Simulation summary

formula & symmetry & system & method & remark & result \\
\hline
Hf$_{4}$CN & Cmmm & - & r2SCAN-L & - & density of states within about 0.2 eV of the Fermi level 0.433 states/eV per atom \\
Ti4MnIr & - & (110) film, about 8 Å thick, with Co for the outermost Ir & DFT-HSE06 & - & calculated band gap 0.00 eV \\
CaTi2Ir3 & P4/mmm & - & DFT-r2SCAN & - & formation energy -0.82 eV per atom \\
ScIn$_{2}$CrS$_{6}$ & R3 & - & DFT-r2SCAN & - & largest spin moment on one atom 2.864 μB \\
Ba4Zn4P2BiSbO2 & P1 & - & DFT-HSE06 & doubtful: it includes the strain energy of another functional's geometry & formation energy -1.20 eV per atom \\
Ti$_{3}$Al & I4/mmm & neutral Va$_{\mathrm{Ti}}$ center (site 1 of 2), 36-atom supercell & r2SCAN+rVV10 & - & density of states within about 0.4 eV of the Fermi level 1.041 states/eV per atom \\
Ba$_{2}$S$_{5}$O & C2 & - & DFT-r2SCAN & doubtful: it relaxed to a cell whose proportions differ from the given one's by over 8% & hole mass (harmonic mean over directions) 0.903 m_e; energy of mixing from BaO3 and BaS3 in the Aea2 structure 93.49 meV/atom \\
TiWMn$_{4}$ & F$\bar{4}$3m & - & mBEEF & - & density of states within about 0.4 eV of the Fermi level 1.261 states/eV per atom \\